[DFT-r2SCAN] CaCu2Sn2 (space group C2/m), r2SCAN structure, axes b < c < a: average Fermi velocity = 8.46 ×10⁵ m/s